compound & symmetry & case & method & remark & share of the equilibrium shape on {001} [%] \\
\hline
tetragonal RhIr(CN)$_{4}$ & I4/m & face: (0 0 1) & r²SCAN+rVV10 & with most of the surface rearranged & 48 \\
tetragonal La$_{2}$HfN$_{2}$S$_{2}$ & I4$_{1}$/acd & face: (0 0 1) & DFT-r2SCAN & - & 60 \\
tetragonal Li$_{2}$Pd$_{2}$B & P4/mbm & face: (0 0 1) & DFT-r2SCAN & - & 31 \\
tetragonal ordered GaSb$_{0.5}$P$_{0.5}$ & I-42d & - & r²SCAN+rVV10 & - & 0.0 \\
tetragonal SrCaHo$_{2}$Sb$_{2}$Se$_{2}$ & I4/mmm & face: (0 0 1) & DFT-r2SCAN & - & 40 \\
tetragonal MgFe$_{2}$Rh$_{4}$Hg$_{2}$H & I4/mmm & face: (0 0 1) & DFT-r2SCAN & - & 65 \\
tetragonal Mn$_{5}$GeB$_{2}$ & I4/mcm & - & DFT-r2SCAN & - & 16 \\
tetragonal Sr$_{2}$Ho$_{3}$Ir$_{4}$Ge$_{10}$ & P4/mbm & face: (0 0 1) & DFT-r2SCAN & - & 1 \\